Simulation summary

According to r2SCAN, the recoil ejection of N from the surface of bare β-Mo2N(001) (T = 0 K, cell area A = 1.44 nm², outward recoil ⊥ surface, outermost N bound to 5 substrate Mo atoms) has a mean length of its N-Mo bonds to the surface (before the kick) of 2.17 Å, a Bader charge of the kicked N (before the kick) of -1.36 e and a mean Bader charge of the Mo bonded to it (before the kick) of 0.69 e.